Computed values

formula, case, theory, remark, result
SiH3 on Si-terminated Mo3Si(110), -, rev-vdW-DF2, this method missed its lab check, formation energy with SiH4(g) and H2(g) as reference states -1.18 eV
clean NiSi(010) surface (indexed in Pnma with b as the shortest axis), "C atom (bonded to 2 C and O, and to Ni of the surface) of intact adsorbed acetylacetone (enol), adsorbed at a surface density of 0.89 × 10¹⁴ per cm²", r²SCAN+rVV10, "the thin slab distorts; the surface is metastable, as it has a lower form", d_min(C–C) 1.38 Å; longest C–C bond length 1.49 Å; C–O bond length 1.39 Å; bond length between adsorbate C and surface Ni 2.38 Å; height h above the top non-H atom of the adsorbate-free slab 2.0 Å
an isolated pair of neutral Ge and In atoms, "lowest electronic state found, classical scattering by the repulsive part of the potential, by centre-of-mass energy", scalar-relativistic r²SCAN, not checked against measurements; the basis may hold a barely bound electron too tightly, cross section for momentum transfer at an energy of 3000 eV 0.845 Å²
amorphous TiO2 surface bearing 4.1 OH groups per nm², "reaction [C5H5N]H* + Ru(EtCp)2 → [C5H5N]Ru(EtCp)* + EtCpH (Ru(EtCp)2 = bis(ethylcyclopentadienyl)ruthenium) at a full inhibitor layer of pyridine (bound by pyridine + H* → C5H6N*; 1.4 per nm²), less one molecule per cell,, A = 1.46 nm², P = 10 Pa", transition-state theory on r²SCAN+rVV10, not checked against measurements; one patch of a glass that a learned potential made; with estimated vibrations, "common logarithm of the net per-site reaction rate in s⁻¹ at 150 °C, competition from other reactions ignored -14.3; common logarithm of the net per-site reaction rate in s⁻¹ at 250 °C, competition from other reactions ignored -11.9; common logarithm of the net per-site reaction rate in s⁻¹ at 350 °C, competition from other reactions ignored -10.2"
the gas-phase dissociative ionization e⁻ + SiF3(Me-amd) → SiF3 + Me-amd⁺ (rearranged) + 2 e⁻, "Me-amd: N,N'-dimethylacetamidinato", r²SCAN-D4//ωB97X-D3(BJ), not checked against measurements, thermochemical threshold E_th(0 K) 12.67 eV
WF2_ads on tungsten (110), -, rev-vdW-DF2, -, minimum W-W bond length between adsorbate and surface 2.52 Å; nearest surface W distance from adsorbate F 2.33 Å; d(W–F) in the adsorbate 1.96 Å
non-crystalline In-Ga oxide of metal composition In:Ga = 1:1, "O atom (bonded to 1 In and 2 Ga; 3.97 Å from the defect) at interstitial H (charge -1; as a hydroxyl; nearest metals In at 2.7 Å, In at 2.7 Å, Ga at 2.9 Å, In at 3.0 Å and In at 3.0 Å)", HSE06 on r²SCAN geometries, "such values missed their lab check; a learned potential made the glass; metals trap two of the electrons, and in HSE06 such forms are almost never as stable as charge +1", oxygen-17 quadrupolar coupling C_Q 6.45 MHz
Si in place of C close to the boundary between the SiO2 film and the 4H-SiC(1-100) substrate, "a-SiO2 side, 0.2 Å from interface 1, local coordination 1 O + 3 Si", HISS, one site in one model; includes a wider rearrangement of the stack; the same calculation in HSE06 missed its lab check, U_eff (q = +1) 0.65 eV
GaP, substitutional In on the Ga site (In_Ga), DD-RSH-CAM, -, "nearest-neighbour In–P distance, charge state 0 2.47 Å; displacement of In from the lattice site in charge state 0 0.03 Å"
O2 molecule at an interstitial site in amorphous InGaZnO with an In:Ga:Zn ratio of 4:1:1, -, DD-PBE0, "a learned potential made the glass; not checked against measurements, and a related check on crystals missed", standard deviation over sites beside voids of the effective correlation energy U 0.43 eV
Si0.5Ge0.5(100)-2×1 with one H saturating the dangling bond of each dimer atom, "etch step (*Ge)(*GeH)(*Si)Si(OH) + H2O(g) → (*Ge)(*Si)Si(OH)2 + *GeH2 (H2O breaking the Si-Ge dimer bond), initial d(Si–O) = 1.66 Å, d(Si–Si) = 2.36 Å, d(Si–Ge) = 2.40 and 2.46 Å at the reacting Si, 2.46 Å bond cleaved, 1.22 nm² supercell", rev-vdW-DF2//r²SCAN+rVV10, not checked against measurements; one random arrangement of the alloy, initial-state adsorption energy E_ad (negative for binding) -0.43 eV; reaction energy ΔE_r (product relative to isolated reactants) -0.92 eV
reaction 4 [Al(N(CH3)2)3]2(g) + TaI5(g) → Al3Ta(s) + 5 Al(N(CH3)2)2I(g) + 7 HN(CH3)2(g) + 7 CH3NCH2(g), -, r²SCAN+rVV10//rev-vdW-DF2, "this method missed its lab check, putting depositions too far uphill", ΔE_elec of reaction 17.70 eV; reaction free energy at 200 °C with each gas at 1 bar 4.86 eV; reaction free energy at 300 °C with each gas at 1 bar 2.38 eV; reaction free energy at 400 °C with each gas at 1 bar -0.08 eV
interstitial F in a stack of amorphous SiO2 between TiN(001) electrodes with 1.7 more O per nm², "2.0 Å from the electrode's outer plane at interface 1, 8.6×10¹³ per cm²", LAK, one site in one model, electrons donated by the defect to the electrode (Bader) -0.73; QTAIM atomic charge of F -0.85 e
reaction Ir(acac)(CO)2* → Ir(CH3C(O)CHC(CH2)O)(CO)2* + H* on Al/Ir-terminated IrAl(110), acac: acetylacetonate, harmonic transition-state theory on RPBE//rev-vdW-DF2, -, "log10(k_f/s⁻¹) at 200 °C -1.4; log10(k_f/s⁻¹) at 300 °C 0.8; log10(k_f/s⁻¹) at 400 °C 2.4; 300 °C reverse rate constant per site at unit coverages, log10(k/s⁻¹) 1.6; log10 of the reactive sticking coefficient at 300 °C -10.4"
N_O in a-InGaZnO4 (cooling rate 3 K/ps), "on the oxygen site formerly bound to gallium at 1.85 Å, zinc at 1.96 Å and indium at 2.16 and 2.38 Å", DD-PBE0, "a learned potential made the glass; not checked against measurements, and a related check on crystals missed; one site in one model", charge-state transition level (1+/1-) under the CBM 1.68 eV; charge-state transition level (1+/1-) referenced to the VBM 1.81 eV
reaction MoCl4* + Al* → MoCl3* + AlCl* on the Mo(110) surface, -, RPBE//rev-vdW-DF2, "the saddle is only one stage's, and another may be higher; DFT didn't follow the whole path", activation barrier with respect to the separately adsorbed reactants 0.61 eV